Computed values

Ca6As3O2 (space group I4/mmm), neutral Ca interstitial, 33-atom cell / r2SCAN+SOC / density of states within about 0.4 eV of the Fermi level 0.357 states/eV per atom
Ti8N4O (space group P-4m2, no. 115) / mTASK / density of states within about 0.4 eV of the Fermi level 0.526 states/eV per atom